First-principles data

| compound | space group | case | theory | result |
|---|---|---|---|---|
| Y2VO5(210) slab | #62 | - | DFT-r2SCAN | ionization energy 4.0 eV |
| ScGaO3 | C2/m | - | DFT-r2SCAN | calculated electronic band gap 4.2 eV |
| Cu2Ta4O11 | #15 | - | r2SCAN+U | modulus of rigidity (G) 61 GPa; modulus of elasticity in tension 168 GPa |
| CaDyTiNbO4N2 | #7 | - | r2SCAN with the gap of HSE06, with independent particles | k (film, λ = 193 nm) 1.17; n_film(193 nm) 2.18 |
| PbBiFeTiO6 | #146 | - | r2SCAN+U | formation energy per atom -2.0 eV atom⁻¹ |
| NiV2O6 (nickel(II) metavanadate) | #14 | (110) surface plane | r2SCAN+U | surface energy σ 0.7 J/m² |
| Li2Rh | #140 | - | DFT-r2SCAN | magnetic moment per atom 0.0 μ_B/atom |
| Ga4SiS4(110) slab | #82 | - | DFT-r2SCAN | surface energy σ 0.5 J/m² |